Calculated properties

formula, symmetry, system, method, remark, result
MgZr3, Pmmn, "(001) surface, 11.0 Å film", r²SCAN, -, calculated energy band gap 0.00 eV
Rh₃Pt, P6₃/mmc, "(0001) face, 4.4 Å thin film", PBEsol+DMFT, -, maximum PM-phase persistent d-shell moment 0.248 μ_B; largest instantaneous d-electron local moment 1.346 μ_B; quasiparticle mass enhancement 1.290
In₂Si₂O₇, C2/m, "substitutional Hf on the In site, 1-in-6 replacement", MACE-MPA-0 (machine-learned potential), -, substitution energy -5.50 eV
Mg₅Rh₄Ga₂, P1̄, "(0 0 1) face, 14.9 Å thin film", LDA, doubtful: it includes the strain energy of another functional's geometry, E_surf 1.92 J m⁻²